Computed values

Ti diffusion in fcc Al along the Σ3 (112) symmetric tilt grain boundary with tilt axis [11̄0]
functional: RPBE
remark: the same calculation in r2SCAN missed its lab check
solute segregation energy from the preferred site in bulk aluminum (negative for binding): -0.09 eV

Cu diffusion along the coherent interface of Al(111) with Ti-terminated TiN(111), commensurate 1:1 interface supercell, rotated 0°, TiN strained -5.6%/-5.6%
functional: GGA-PBEsol
remark: the same calculation in r2SCAN missed its lab check; an idealized interface
solute segregation energy from the preferred site in bulk aluminum (negative for binding): 0.02 eV